First-principles data

RPBE on r²SCAN geometries predicts that one impact of a neutral 15 eV Ar atom on clean Si(100)-p(2×2) with buckled dimers (incident along the normal, aimed at a point 0.1 Å from the middle of the widest gap between the top atoms, on a line that passes 2.00 Å from Si 1.4 Å below the top and 0.10 Å from Si 2.7 Å below the top, slab at 0 K, at the moment of the greatest force on the projectile) (remark: not checked against measurements; one trajectory, not a mean) has a potential energy change ΔE_pot from the resting slab and far-off projectile of 9.72 eV.
PBEsol on r²SCAN geometries predicts that one impact of a neutral 4 eV Xe atom on bare Pt(111) (incident at 45° from the normal, on a line that passes 1.59 Å from Pt at the top and 1.69 Å from Pt at the top, slab at 0 K, at the moment of the greatest force on the projectile) (remark: not checked against measurements; one trajectory, not a mean) has a potential energy change ΔE_pot from the resting slab and far-off projectile of 1.07 eV.